At the BEEF-vdW level, V3Cr4 [R-3] (at 7.5 GPa) shows a D(E) averaged from about 0.4 eV below to about 0.4 eV above EF of 0.885 states/eV per atom.
At the HSE06 level, tetragonal Al8CoNiRh6 [No. 139] (+1.5% biaxial strain in the (001) plane) shows a D(E) averaged from about 0.4 eV below to about 0.4 eV above EF of 0.236 states/eV per atom, a total energy per atom referenced to zero strain of 7.359 meV atom⁻¹ and a mean biaxial stress (tension positive) of 5.977 GPa.
According to r2SCAN+D3(BJ), trigonal Pt3Se6Te2V [No. 156] has a D(E) averaged from about 0.4 eV below to about 0.4 eV above EF of 0.419 states/eV per atom, a degree of spin polarisation around EF of 51.11 % and a maximum local spin moment of 1.818 μ_B.
According to SOGGA, Ni8PdAuSn2 [P-1] (at 5 GPa) has a D(E) averaged from about 0.4 eV below to about 0.4 eV above EF of 1.242 states/eV per atom.